[r2SCAN] Ni2Al3 (space group P-3m1, #164), unsupported (11-20) film with a thickness of 1.2 nm, made, 6 atomic layers (remark: not checked against measurements): formation energy per atom relative to the parent bulk crystal at 0 K = 0.263 eV per atom, (E − E_bulk)/A at 0 K (A the nominal surface area) = 1.88 J/m^2
[r2SCAN] Pd2Al3 (space group P-3m1, #164), unsupported (10-10) film with a thickness of 0.44 nm, made, 4 atomic layers, both faces Al-terminated (remark: not checked against measurements): energy ΔE above the bulk crystal at T = 0 K with Al metal as the reservoir for atoms in excess of stoichiometry = 0.644 eV per atom, nominal-area surface energy γ (0 K, excess atoms at the chemical potential of bulk Al metal) = 1.42 J/m^2
[r2SCAN] Rh (space group Fm-3m, #225), unsupported (111) film with a thickness of 3.95 nm, made, 18 atomic layers (remark: not checked against measurements; magnetic here, unlike the bulk, perhaps spuriously): formation energy per atom relative to the parent bulk crystal at 0 K = 0.096 eV per atom, (E − E_bulk)/A at 0 K (A the nominal surface area) = 2.22 J/m^2
[PBEsol on rescaled r2SCAN geometries] AuAl2 (space group Fm-3m, #225), unsupported (100) film with a thickness of 0.8 nm, made, 5 atomic layers, both faces Al-terminated (remark: not checked against measurements): energy ΔE above the bulk crystal at T = 0 K with Al metal as the reservoir for atoms in excess of stoichiometry = 0.466 eV per atom, nominal-area surface energy γ (0 K, excess atoms at the chemical potential of bulk Al metal) = 1.66 J/m^2